DFT results

Ti₄SnB₄S (P6̄m2, no. 187) by DFT-r2SCAN → bulk modulus B_0 182 GPa
LuAcO₃ (I4/mcm, no. 140) by DFT-PBEsol → enthalpy of formation -3.46 eV atom⁻¹
SrNi6C2 (Fd-3m) by r2SCAN+rVV10 → atomic volume 12.9 Å^3/atom
TlPb₂Bi (I4̄m2, no. 119) by DFT-r2SCAN → atomic volume 31.3 Å^3/atom
cesium hexafluorozirconate (Fm3̄m, no. 225) by r2SCAN+rVV10 → total magnetic moment per atom 0.00 μB per atom
Sc₂OCl (P3̄m1, no. 164) by HSE06+D3 → atomic volume 15.8 Å^3/atom
LiAs2O3Cl (P6mm) by DFT-HSE06 → calculated E_gap 5.11 eV
SrLa₂Cu₂O₆ (I4/mmm, no. 139) by DFT-r2SCAN → total magnetic moment per atom 0.00 μB per atom
FeCrBr₄ (Pc, no. 7), element: Cr by r2SCAN+U+V → mean Hubbard parameter U from r2SCAN linear-response calculations 5.19 eV, mean extended Hubbard parameter V for metal–ligand pairs (r2SCAN, linear response) 0.18 eV
AgInOCl2 (Cmcm) by r2SCAN+rVV10 → atomic volume 20.0 Å^3/atom
LaAsO₃ (P2₁/m, no. 11) by DFT-r2SCAN → calculated E_gap 3.18 eV
Ag5Cu3S4 (Pmm2) by r2SCANh → calculated min. direct gap 1.11 eV, D_calc 6.13 g/cm3, E_hull (compound itself excluded from the hull) 28 meV per atom
Mn₇Ni₂Bi₈ (P3̄m1, no. 164) by r2SCAN+rVV10 → calculated E_gap 0.00 eV
wurtzite CoO (P63mc) by DFT-r2SCAN → D_calc 5.40 g/cm3, cohesive energy of the solid 4.89 eV atom⁻¹; vs expt.: CoO (Fm-3m): cohesive energy = 937 kJ/mol (heats of formation); CoO (fcc, Fm-3m): density = 6.45 g/cm³
K₅Ni₂O₆ (C2/m, no. 12) by DFT-r2SCAN → enthalpy of formation -1.20 eV atom⁻¹
K₃GaAs₂ (Ibam, no. 72) by HSEsol → calculated E_gap 1.20 eV